First-principles data

L12 ZrAl3 (Pm-3m) was studied in r2SCAN, where its phonon-limited resistivity at 300 K along the best direction in r2SCAN, with any correction for spin-orbit coupling equals 9.93 μΩ cm.